Ba₂SrCu₃O₆ (C2/m), ε_biax = +2.4% in the (100) plane by PBEsol → average volume per atom 15 Å³ per atom
MgZnSi₂O₆ (I222) by r2SCAN+D3(BJ)-ATM (remark: doubtful: it includes the strain energy of another functional's geometry) → energy relative to the composition-weighted average of ZnSiO₃ and MgSiO₃ in their Ibam forms -3.049 meV atom⁻¹
ZrSn2S5Se (P3m1), +1.6% biaxial strain in the (0001) plane, other dimensions held by SCAN+rVV10 → calculated lowest direct bandgap 1.558 eV
Sc₄Ru₃In (P4/mmm) by LDA → E_f -0.6 eV atom⁻¹